Computed values

compound, symmetry, system, method, remark, highest-frequency Γ mode without LO–TO splitting [cm-1]
cubic LaYAg2, "Fm-3m, no. 225", -, PBEsol, without LO-TO splitting, 124
cubic NbNiCuIn, "F-43m, no. 216", -, HSE06, without LO-TO splitting, 191
monoclinic rubidium hydroselenide (RbHSe), "P21/m, no. 11", -, PBEsol, without LO-TO splitting, 2282
Na2MgZnAs2, P-4m2, -, PET-OMat-S (machine-learned potential), without LO-TO splitting, 271
Mg6GaAl, P4/mmm, -, PET-MAD-S 1.6 (machine-learned potential), without LO-TO splitting, 280
cubic MnIn, "Pm-3m, no. 221", -, PBEsol, not the ground state; without LO-TO splitting, 192
WTiZrSnS8, P-1, -, GFN1-xTB (tight binding), without LO-TO splitting, 372
tetragonal BaMgAl3, "I-4m2, no. 119", -, SevenNet-l3i5 (machine-learned potential), without LO-TO splitting, 271
cubic MgNiAgIn, "F-43m, no. 216", -, MACE-MPA-0 (machine-learned potential), without LO-TO splitting, 219
trigonal Sr3Ti2SnO9, "P-3m1, no. 164", -, PBEsol, without LO-TO splitting, 822
Sr2LuWO6, C2/m, -, PBEsol, without LO-TO splitting, 799
orthorhombic NbIrZn, "Cmcm, no. 63", -, r2SCAN, without LO-TO splitting, 260
trigonal Ru3AlNi2, "P3m1, no. 156", -, PET-OMat-S (machine-learned potential), without LO-TO splitting, 369
trigonal Mg2LaAs2, "P-3m1, no. 164", -, PBEsol, without LO-TO splitting, 275
cubic HfCu4Ga, "F-43m, no. 216", -, PBEsol, without LO-TO splitting, 353
trigonal Cd3HgZn2Te6, "P3m1, no. 156", P = 1.5 GPa, HSE06, without LO-TO splitting, 195
rhombohedral Mg2Mn5STe6, "R3m, no. 160", -, r2SCAN, not the ground state; without LO-TO splitting, 362
LuIr4Au, F-43m, -, MACE-MPA-0 (machine-learned potential), without LO-TO splitting, 206
rhombohedral SrNiSi2, "R3m, no. 160", -, SevenNet-0 (machine-learned potential), without LO-TO splitting, 330
cubic SrYAl4, "F-43m, no. 216", (110)-plane biaxial strain: +1%, HSE06, without LO-TO splitting, 334
monoclinic CdBi2Te2Se2, "C2, no. 5", lattice parameters set to CdIn2Te2Se2 values, r2SCAN, without LO-TO splitting, 169
rhombohedral ZnAl4As4S, "R3m, no. 160", -, r2SCAN, without LO-TO splitting, 452
tetragonal K2TlTaSe4, "I-42m, no. 121", -, MACE-MPA-0 (machine-learned potential), without LO-TO splitting, 264
orthorhombic Sc3SeP2, "Immm, no. 71", -, PBEsol, without LO-TO splitting, 341